Simulation summary

PET-OMat-S (machine-learned potential) run on tetragonal Rh3Cu2In (P4/mmm, tetragonal) finished: softest optical mode frequency at q = 0 (negative if unstable) = 98.81 cm⁻¹
MACE-MPA-0 (machine-learned potential) run on rhombohedral CdMn2ZrO6 (R3, rhombohedral) finished: softest optical mode frequency at q = 0 (negative if unstable) = 112.1 cm⁻¹